Calculated properties

beta-Ga2O3 in C2/m, No. 12, W at the Ga position (W(Ga)), octahedral Ga site, charge +2, 1 unpaired electron, no free-carrier scattering, 1e20 defects/cm³, averaged over directions / PBEsol (partly with r2SCAN force constants) + T-matrix and Boltzmann transport (remark: the same calculation in r2SCAN missed its lab check on dopants that give free carriers; the defect's scattering is probably a little low; leaves out scattering by the defect's spin or reorientation) / κL (300 K, defect IFC perturbation only): 14.8 W m⁻¹ K⁻¹
ZnInGaO4 in R3m, No. 160, Be at the Ga position (Be(Ga)), ordered model, charge -1, no free-carrier scattering, 1e20 defects/cm³ / r2SCAN + T-matrix and Boltzmann transport (remark: this method missed its lab check on dopants that give free carriers; the defect's scattering is probably a little low; the real, disordered material conducts heat much less well) / lattice thermal conductivity along the c axis at 300 K: 15.5 W m⁻¹ K⁻¹
tetragonal rutile SnO2, S at the O position (S(O)), neutral, 1e20 defects/cm³, averaged over directions / PBEsol (partly with r2SCAN force constants) + T-matrix and Boltzmann transport (remark: the same calculation in r2SCAN missed its lab check) / κL (300 K, boundary MFP 20 nm): 9.28 W m⁻¹ K⁻¹ / κL (300 K, boundary MFP 100 nm): 16.0 W m⁻¹ K⁻¹ / κL (300 K, boundary MFP 1000 nm): 23.8 W m⁻¹ K⁻¹
3C-SiC, Cr at the C position (Cr(C)), charge +2, 2 unpaired electrons, Cr relaxed off the site, like an interstitial beside a vacancy, no free-carrier scattering / r2SCAN + T-matrix and Boltzmann transport (remark: this method missed its lab check on dopants that give free carriers; the defect's scattering is probably a little low; leaves out scattering by the defect's spin or reorientation; may not be converged in the phonon mesh; rough, as a distortion around the defect is nearly unstable; the force constants are rough) / kL (300 K, defect conc. 1e17 cm⁻³): 501 W m⁻¹ K⁻¹ / κL at 300 K with 1 × 10¹⁸ defects/cm³: 472 W m⁻¹ K⁻¹ / κL at 300 K with 1 × 10¹⁹ defects/cm³: 335 W m⁻¹ K⁻¹ / lattice thermal conductivity (LTC) with 1 × 10^20 defects/cm^3 at T = 300 K: 141 W m⁻¹ K⁻¹
zinc-blende GaAs, Ti at the Ga position (Ti(Ga)), charge -1, 2 unpaired electrons, no free-carrier scattering, 1e20 defects/cm³ / r2SCAN + T-matrix and Boltzmann transport (remark: this method missed its lab check on dopants that give free carriers; the defect's scattering is probably a little low; leaves out scattering by the defect's spin or reorientation) / κL (300 K, boundary MFP 20 nm): 6.20 W m⁻¹ K⁻¹ / κL (300 K, boundary MFP 100 nm): 12.5 W m⁻¹ K⁻¹ / κL (300 K, boundary MFP 1000 nm): 21.3 W m⁻¹ K⁻¹
wurtzite AlN in P63mc, No. 186, Co at the Al position (Co(Al)), charge +1, 5 unpaired electrons, no free-carrier scattering, 1e20 defects/cm³, averaged over directions / PBEsol (partly with r2SCAN force constants) + T-matrix and Boltzmann transport (remark: the same calculation in r2SCAN missed its lab check on dopants that give free carriers; the defect's scattering is probably a little low; leaves out scattering by the defect's spin or reorientation) / κL (300 K, boundary MFP 20 nm): 27.9 W m⁻¹ K⁻¹ / κL (300 K, boundary MFP 100 nm): 58.4 W m⁻¹ K⁻¹ / κL (300 K, boundary MFP 1000 nm): 105 W m⁻¹ K⁻¹